First-principles data

When rutile TiO2 with 1 Mg for Ti and 2 interstitial H in 16 formula units (lowest arrangement found, stress-free, space group P-1, the ideal rutile cell's axes a ≤ b) is calculated with r²SCAN+rVV10 (remark: not checked against measurements; the rutile cell can't hold a distortion that may lower it; functionals disagree on whether it's polar; undoped rutile TiO2 comes out much too soft; includes local shifts around the defects), the ionic polarization from formal charges is 0.0 μC/cm².
When a polar o-phase (Pca21) Hf₀.₅Zr₀.₅O₂ (011) film with 12 layers of metal ions and vacuum on both sides (polarization axis c, Hf/Zr/Hf/Zr plane sequence, bare slab, positive and negative faces refer to the as-cut polarization) is calculated with r²SCAN+rVV10 (remark: not checked against measurements; the film left that phase as it relaxed, and what it became depends on the search), the excess stress per face along the cell's 5.25 Å edge (positive if tensile) is -6.06 N/m, the excess stress per face perpendicular to the cell's 5.25 Å edge (positive if tensile) is 11.77 N/m and the magnitude of the shear excess stress per face along the cell's 5.25 Å edge is 0.25 N/m.
When an O atom (bonded to 2 Ga and 1 Zn at 1.80 to 1.93 Å) in amorphous gallium-zinc oxide (1:1 Ga:Zn) (no defects, quench #1) is calculated with HSE06 on r²SCAN geometries (remark: such values missed their lab check; a learned potential made the glass), the quadrupole coupling C_Q of ¹⁷O is 5.58 MHz.
We ran r²SCAN+rVV10 on the reaction AlI* + F* + SiI4(g) → AlI2* + SiFI3(g) at a top Al atom (originally bonded to 4 F and 2 O) on amorphous-phase AlOF (1.39 nm² cell of a rebuilt version of the surface) (remark: not checked against measurements; a state may be metastable; one site of one small amorphous model) and found that its reaction energy of the ligand's uptake is 0.22 eV.
When MoOCl4 adsorbed on a full inhibitor layer of ethanol (bound by EtOH → C2H5O* + ½ H2; 6.7 per nm²) on bare TiN(100) (1.78 nm² cell, gas at 10 Pa) is calculated with transition-state theory on rev-vdW-DF2//r²SCAN+rVV10 (remark: not checked against measurements; each molecule is taken to wait as the bound ion; the adsorbed precursor is ionized, so this holds only at about one per cell; with estimated vibrations), the log10 of the equilibrium fractional coverage by the intact molecule, ignoring reactions (400 °C) is -3.0.
We ran DFT-r2SCAN on an O atom (bonded to 1 In and 2 Ga; 2.90 Å from the defect) at an O vacancy (charge 0; the missing O was bonded to 2 In and 1 Ga; nearest metals Ga at 1.7 Å, In at 1.9 Å, In at 2.0 Å, Ga at 3.7 Å and In at 3.7 Å) in amorphous indium-gallium oxide (1:1 In:Ga) (remark: such values missed their lab check; a learned potential made the glass; the structure isn't a minimum in HSE06) and found that its quadrupole coupling C_Q of ¹⁷O is 5.73 MHz and its field-gradient asymmetry η is 0.06.
We ran transition-state theory on rev-vdW-DF2//r²SCAN+rVV10 on the reaction Mo(PhEt)2 → C16H19Mo* + H* (by C-H scission; Mo(PhEt)2 = bis(ethylbenzene)molybdenum) at a full inhibitor layer of bis(dimethylamino)dimethylsilane (bound by SiMe2(NMe2)2 → SiC4H12N* + C2H6N*; 1.3 per nm²), less one molecule per cell, on bare tungsten(110) (A = 1.48 nm², P = 10 Pa) (remark: not checked against measurements; a structure isn't fully relaxed; crowded by its periodic images; with estimated vibrations) and found that its log10 of the net rate per site in s⁻¹, ignoring competing reactions (150 °C) is 4.2, its log10 of the net rate per site in s⁻¹, ignoring competing reactions (250 °C) is 4.1 and its log10 of the net rate per site in s⁻¹, ignoring competing reactions (350 °C) is 4.1.
We ran r²SCAN+rVV10 on iPrOH adsorbed on bare Mo(110) (coverage 0.89 per nm², intact) and found that its shortest bond from adsorbate O to surface Mo is 2.35 Å, its largest change in C-O bond length on adsorption is 0.058 Å, its largest change in O-H bond length on adsorption is 0.013 Å and its largest change in C-C bond length on adsorption is -0.012 Å.
When the gas-phase dissociation SbCl2(OMe)⁺ → SbCl(OMe) + Cl⁺ is calculated with ωB97M-V//ωB97X-D3(BJ) (remark: not checked against measurements), the dissociation energy at 0 K is 6.71 eV.
When an isolated neutral I–Tl atom pair (lowest-energy state found, with respect to the isolated atoms) is calculated with scalar-relativistic MP2 (remark: not checked against measurements), the interaction energy (1 Å apart) is 376.6 eV and the interaction energy (1.1 Å apart) is 241.1 eV.
When the complex formed by Ti at the In position and a native O interstitial (Ti_In–Oᵢ) in bixbyite indium sesquioxide in Ia3̄, #206 (most stable configuration of each charge state) is calculated with DFT-r2SCAN (remark: not checked against measurements), the relaxation volume (charge -1, Fermi level at the valence band top) is 2.7 Å³, the relaxation volume (charge -1, Fermi level at the conduction band bottom) is -2.7 Å³, the slope of the formation energy with tensile biaxial strain in the (001) plane (charge -1, Fermi level at the valence band top, minimum over orientations) is -53 meV/%, the slope of the formation energy with tensile biaxial strain in the (001) plane (charge -1, Fermi level at the valence band top, maximum over orientations) is -14 meV/%, the slope of the formation energy with tensile strain under uniaxial stress along [110] (charge -1, Fermi level at the valence band top, minimum over orientations) is -58 meV/% and the slope of the formation energy with tensile strain under uniaxial stress along [110] (charge -1, Fermi level at the valence band top, maximum over orientations) is 45 meV/%.
When Si-terminated hexagonal MoSi₂(101̄1) with one Mo atom 1.7 Å below the surface replaced by Cl (chlorine relaxes away from the ideal site) is calculated with BEEF-vdW on rescaled rev-vdW-DF2 geometries (remark: the same calculation in rev-vdW-DF2 missed its lab check on pure metals; a host atom moved far off its site; metastable, as a structure with a displaced host atom lies lower; reference state: a host atom moved far off its site), the segregation energy (from the like site 4.6 Å deep, negative if this site is favored) is -3.83 eV.
We ran r²SCAN+rVV10 on the perovskite polymorph of NdGaO₃ (equilibrium Pnma lattice, pseudocubic axes a, b, c from shortest to longest) (remark: this method missed its lab check) and found that its soft-mode frequency along a is 180 cm-1, its soft-mode frequency along b is 177 cm-1, its soft-mode frequency along c is 177 cm-1, its soft-mode share of the ionic permittivity along a is 0.28, its soft-mode share of the ionic permittivity along b is 0.12 and its soft-mode share of the ionic permittivity along c is 0.12.
When a neutral Sb atom on Si's site in clean 2×1 two-atomic-layer Ge film on Si(001) (periodic surface cell, 2.36 nm²) is calculated with r²SCAN+rVV10, the mean length of the Sb atom's bonds to the host (in the third atomic layer (between the dimer rows)) is 2.60 Å, the mean length of the Sb atom's bonds to the host (in the fourth atomic layer (between the dimer rows)) is 2.58 Å, the mean length of the Sb atom's bonds to the host (in the fourth atomic layer (under a dimer row)) is 2.56 Å, the mean length of the Sb atom's bonds to the host (in the sixth atomic layer) is 2.56 Å and the mean length of the Sb atom's bonds to the host (in the ninth atomic layer) is 2.55 Å.
We ran r²SCAN with HSE06 band edges on Sb at the S position (Sb_S) in zinc-blende cadmium(II) sulfide in F4̄3m, #216 (optimal growth conditions for doping, Sb at -0.21 eV and S at -1.61 eV on a chemical-potential scale where the pure elements are 0) (remark: an unsure finite-size correction; not checked against measurements) and found that its formation energy with Fermi level at valence band top (charge +5) is -0.03 eV, its formation energy with Fermi level at valence band top (charge +4) is 0.12 eV and its formation energy with Fermi level at valence band top (charge +3) is 0.04 eV.
When loss of one H atom from adsorbed CH₃CHCH₂ to the surface, forming CH₃CHCH* and H*, on Si-terminated WSi₂(112) in the tetragonal phase is calculated with rev-vdW-DF2 (remark: not checked against measurements), the reaction energy (each species adsorbed separately) is 0.04 eV.
When the Ta interstitial (Taᵢ) in In₄AsP₃ in P4̄3m, #215 (ordered alloy) is calculated with DD-RSH-CAM, the distance from the Ta atom to its nearest neighbour, P (charge +4) is 2.42 Å, the distance from the Ta atom to its nearest neighbour, P (charge +2) is 2.40 Å and the distance from the Ta atom to its nearest neighbour, P (charge +1) is 2.40 Å.
When an O vacancy decorated with SH near the interface of amorphous Al₂O₃ on amorphous InGaZnO₄ (0.6 angstroms inside the Al₂O₃ (amorphous) from interface 1) is calculated with DFT-HSE06 (remark: one site in one model; a metastable level; the glass itself may hold the carrier; the passivant doesn't stay bonded at the defect; includes a wider rearrangement of the stack; this method missed its lab check), the transition level above valence band of amorphous InGaZnO4 (+2/+1) is 0.86 eV.
We ran scalar-relativistic r²SCAN on an isolated neutral Cr–Ag atom pair (lowest-energy electronic solution found, classical scattering integral over the repulsive part of the pair potential, energy as ECM) (remark: not checked against measurements) and found that its momentum-transfer cross section (at 100 eV) is 4.09 Å², its momentum-transfer cross section (at 300 eV) is 2.51 Å², its momentum-transfer cross section (at 1000 eV) is 1.39 Å² and its momentum-transfer cross section (at 3000 eV) is 0.733 Å².
We ran DFT-HSE06 on Y_ad on free-standing ML 2H-WS₂ (remark: the same atoms are lower as another defect; not checked against measurements) and found that its formation energy when neutral (from hcp Y) is 2.59 eV.
We ran DFT-r2SCAN on polar o-ZrO₂ with 6.25% of the cations replaced by In and 1.56% of the O sites left vacant as compensation (zero stress, single Zr₃₀In₂O₆₃ SQS, single domain, axis 1 ∥ long axis, axis 3 ∥ P (fluorite reference)) (remark: not checked against measurements) and found that its piezoelectric constant e33 is -1.21 C/m², its piezoelectric constant e31 is -1.69 C/m², its piezoelectric constant e32 is -1.60 C/m², its piezoelectric constant e15 is -0.20 C/m² and its piezoelectric constant e24 is 0.70 C/m².
When a Ga atom (bonded to 4 O; to 5 O without the defect; 3.79 Å from the defect) at an O vacancy (charge +2; the missing O was bonded to 1 Ga and 2 Zn; nearest metals Ga at 1.8 Å, Zn at 2.6 Å, Zn at 3.0 Å, Zn at 3.3 Å and Zn at 3.5 Å) in amorphous oxide with a metal composition of In:Ga:Zn = 1:3:6 is calculated with HSE06 on r²SCAN geometries (remark: such values missed their lab check; a learned potential made the glass; includes a lasting rearrangement of the glass), the quadrupole coupling C_Q of ⁷¹Ga is 17.9 MHz.
When tetragonal (P42/nmc) ZrO2 with Sr on 3.12% of the cation sites and compensating vacancies on 1.56% of the O sites (clamped to the polar phase's (111) plane at -2% biaxial strain, in its own lowest orientation, one quasi-random Zr31SrO63 cell) is calculated with r²SCAN+rVV10, the density is 6.033 g/cm³ and the effective polar phonon frequency is 219 cm-1.
We ran r²SCAN with HSE06 band edges on Ta at the Ga position (Ta_Ga) in GaAl₇N₈ in Cm, #8 (ordered alloy) and found that its highest stable charge is 2 e and its lowest stable charge is -1 e.